ordered Cu₂Ge₀.₂₅Si₀.₇₅O₄ (P4̄m2, #115); r²SCAN+U; theoretical density: 5.30 g/cm3; energy relative to competing phases: 45 meV/atom
SnTlPm₃Sr₃N₂ (R3̄m, #166); r²SCAN+rVV10; theoretical density: 6.68 g/cm3; density of states at the Fermi level: 0.072 per eV per atom
MnCoSe₃ (Pmn2₁, #31); r²SCAN+rVV10; theoretical density: 6.39 g/cm3; energy relative to competing phases: 49 meV/atom; cohesive energy E_c: 3.85 eV atom⁻¹; density of states at the Fermi level: 0.16 per eV per atom
LaHfSbO5 (P21/c); r²SCAN+rVV10; theoretical density: 7.81 g/cm3; energy relative to competing phases: 75 meV/atom; cohesive energy E_c: 6.57 eV atom⁻¹
WTaAlO₇ (P2₁/c, #14); r²SCAN+rVV10; theoretical density: 7.89 g/cm3; energy relative to competing phases: 34 meV/atom; cohesive energy E_c: 6.90 eV atom⁻¹
Nb₃InO₆ (P1̄, #2); r²SCAN; theoretical density: 5.83 g/cm3; energy relative to competing phases: 68 meV/atom; cohesive energy E_c: 6.32 eV atom⁻¹; density of states at the Fermi level: 0.19 per eV per atom
BiGa₅P₄ (Pmn2₁, #31); r²SCAN+rVV10; theoretical density: 5.28 g/cm3; energy relative to competing phases: 31 meV/atom; cohesive energy E_c: 3.57 eV atom⁻¹; density of states at the Fermi level: 0.08 per eV per atom
ordered In₀.₅Ga₁.₅Se₃ (P1, #1); r²SCAN+rVV10; theoretical density: 5.11 g/cm3; energy relative to competing phases: 17 meV/atom; cohesive energy E_c: 3.47 eV atom⁻¹
InSi₂Sb (Pc, #7); r²SCAN+rVV10; theoretical density: 4.42 g/cm3; energy relative to competing phases: 43 meV/atom; cohesive energy E_c: 3.83 eV atom⁻¹
PdHf₂ (I4/mmm, #139), no spin; r²SCAN; theoretical density: 13.31 g/cm3; cohesive energy E_c: 6.12 eV atom⁻¹; density of states at the Fermi level: 0.574 per eV per atom
In₃CuSi₂ (Cmcm, #63); r²SCAN; theoretical density: 5.94 g/cm3; energy relative to competing phases: 73 meV/atom; cohesive energy E_c: 3.37 eV atom⁻¹; density of states at the Fermi level: 0.29 per eV per atom
Re₃Ta₄C₄ (I4/mmm, #139); GGA-PBEsol; theoretical density: 16.71 g/cm3; energy relative to competing phases: 66 meV/atom; density of states at the Fermi level: 0.35 per eV per atom
BaCoInO4 (P21); r²SCAN+U; theoretical density: 6.74 g/cm3; energy relative to competing phases: 85 meV/atom
Ag₃ScSb₂ (P4/nmm, #129); r²SCAN+rVV10; theoretical density: 8.22 g/cm3; energy relative to competing phases: 39 meV/atom; cohesive energy E_c: 3.56 eV atom⁻¹; density of states at the Fermi level: 0.27 per eV per atom
Ge₅C₂F₂ (P2₁/m, #11); r²SCAN+rVV10; theoretical density: 4.26 g/cm3; energy relative to competing phases: 96 meV/atom; cohesive energy E_c: 4.81 eV atom⁻¹; density of states at the Fermi level: 0.04 per eV per atom
iron(II) sulfide (R3̄m, #166); r²SCAN+rVV10; theoretical density: 4.89 g/cm3; cohesive energy E_c: 4.39 eV atom⁻¹; density of states at the Fermi level: 0.724 per eV per atom [measured: FeS (P-62c): density = 4.84 g/cm³ (given as specific gravity); FeS (phase not stated): cohesive energy = 792 kJ/mol (heats of formation)]